First-principles data

With DFT-r2SCAN, we obtain for LaCoRhP2 (I-4m2) a 5d orbital population per La atom (occupied states) of 2.2, a centre of gravity of the occupied La 5d states with respect to the Fermi energy of -2.91 eV, a 4f orbital population per La atom (occupied states) of 0.2, a centre of gravity of the occupied La 4f states with respect to the Fermi energy of -1.93 eV, a 3d orbital population per Co atom (occupied states) of 7.9 and a centre of gravity of the occupied Co 3d states with respect to the Fermi energy of -2.38 eV.

With r²SCAN+rVV10, we obtain for La2CoInBi (#123) a mean atomic volume of 27.1 Å3/atom.

With r²SCAN+U, we obtain for BiCoPtO6 (#163) a B/G ratio of 1.62, a P-wave velocity V_P of 5.21 km s⁻¹, a transverse sound velocity of 3.04 km s⁻¹, a mean sound velocity v_m of 3.37 km s⁻¹, a Debye temperature of 447 K and a minimum lattice thermal conductivity of 1.2 W m⁻¹ K⁻¹.

With r²SCAN+U, we obtain for LuTiO3 (Cc) a saturation magnetic polarisation J_s of 0.064 T.

Calculations on Mg3Fe3(PO4)4 (#1) with r²SCAN+U yield a 3d orbital population per Fe atom (occupied states) of 6.2, a normalized first moment of the occupied Fe 3d projected density of states about the VBM of -3.35 eV, a 3p orbital population per P atom (occupied states) of 1.0, a normalized first moment of the occupied P 3p projected density of states about the VBM of -6.88 eV, a 2p orbital population per O atom (occupied states) of 5.2 and a normalized first moment of the occupied O 2p projected density of states about the VBM of -4.66 eV.

With DFT-r2SCAN, we obtain for V3Ni2Pd2As4 (#6) a mean Bader effective charge Q_B of V of 1.17 e, a mean Bader effective charge Q_B of Ni of -0.12 e, a mean Bader effective charge Q_B of Pd of -0.41 e and a mean Bader effective charge Q_B of As of -0.61 e.

Calculations on Y2CuAu (#11) with DFT-r2SCAN yield a reflectivity at 450 nm of 43 %, a reflectivity at 550 nm of 60 %, a reflectivity at 633 nm of 63 % and a reflectivity at 650 nm of 64 %.

Calculations on ZnGa4As4S (#160) with GW (G₀W₀@r²SCAN) yield a calculated energy band gap of 1.55 eV.

With DFT-r2SCAN, we obtain for UAl2Si (P4/mmm) a formation energy of -0.32 eV/atom.

Calculations on Ba6AuIn2 (#14) with DFT-r2SCAN yield a mean atomic volume of 49.0 Å3/atom.

Calculations on Ti3WGa2 (P4/mmm) with DFT-r2SCAN yield a V_zz at the W nucleus of 14.9 ×10²¹ V/m², a η of the EFG at W of 0.00, a V_zz at the Ga nucleus of -2.77 ×10²¹ V/m², a η of the EFG at Ga of 0.00, an unsigned quadrupole coupling constant (QCC) of Ga of 11.4 MHz and a highest ν_NQR(Ga) of 5.72 MHz.

Calculations on Na3Sc2SbSe6 (C2/m) with r²SCAN shifted to the HSE06 gap yield a calculated E_onset − E_g of 0.34 eV, an optical absorption edge at 10 μm⁻¹ (direct transitions only) of 2.79 eV, a linear absorption coefficient (direct transitions, 589 nm) of 0.00 per μm and a limiting efficiency of a 0.5-micrometre-thick solar cell based on the direct absorption spectrum of 7.0 %.

Calculations on LaYS2F2 (#99) with DFT-r2SCAN yield a mean atomic volume of 17.7 Å3/atom.

Calculations on NbMoCo (#70) with DFT-r2SCAN yield a worst-axis resistivity scaling figure of merit ρ_0 × λ of 20.8 ×10⁻¹⁶ Ω m².

Calculations on KV2Br8 (#12) with r²SCAN+U+rVV10 yield a mean Bader effective charge Q_B of K of 0.87 e, a mean Bader effective charge Q_B of V of 1.63 e and a mean Bader effective charge Q_B of Br of -0.52 e.

With DFT-HSE06, we obtain for C12H12N4O7 (P21) a calculated smallest direct gap of 3.04 eV and a calculated band gap in the presence of spin-orbit coupling of 3.04 eV.